Computed values

When the etch step F2(g) → F (on 2 La and 1 O) + F (on 3 La), with the surface's La-O formed (F2 breaking its F-F bond) on hexagonal La2O3(0001) with no adsorbates (1.20 nm² surface cell) is calculated with r2SCAN+rVV10 (remark: charges from the smooth valence density), the total Bader charge Q of the gas-derived atoms in the adsorbed-product structure is -1.11 e.
We ran r2SCAN+rVV10 on the etch step (*N)2SiF2 + CHF3(g) → (*N)SiF3 + *N(CHF2) (CHF3 breaking the Si-N back bond; once the site has reacted with 1 HF; the site also has a dative bond to *NH2) on (0001)-oriented β-Si3N4 covered by NH2 and NH species at respective areal densities of 6.0 and 6.0 per nm² (1.50 nm² surface cell) (remark: charges from the smooth valence density) and found that its sum of the Bader charges of the atoms from the gas phase at the TS is -0.36 e and its total Bader charge Q of the gas-derived atoms in the adsorbed-product structure is -0.62 e.
We ran r2SCAN+rVV10 on the reaction SiH(NMe2)3 → SiH(NMe2)2* + NMe2* (dissociative adsorption) on SiO2(0001) (α-quartz, bare, siloxane termination) (1.44 nm² supercell) (remark: another bond may react more easily; may be largely strain; charges from the smooth valence density) and found that its Bader net charge of the atoms supplied by the gas, with the products adsorbed is 0.15 e.
When the reaction AlCH3(g) + H* → AlH(CH3)* (insertion in a surface bond) at a surface N atom on H-covered AlN(000-1) (H on three top atoms in four, 1.00 nm² cell) is calculated with r2SCAN+rVV10 (remark: charges from the smooth valence density), the summed Bader charge of the atoms from the gas phase at the TS is 0.87 e and the Bader net charge of the atoms supplied by the gas, with the products adsorbed is 1.55 e.